DFT results

formula  system  functional  remark  binding energy to the surface (negative if bound) [eV]
BuPO3H2 adsorbed on amorphous SiO2 with 4.1 F per nm²  coverage 0.69 per nm², intact  r2SCAN+rVV10  not checked against measurements; one small patch, and a learned potential made the glass; the surface is metastable, as it has a lower form  -1.40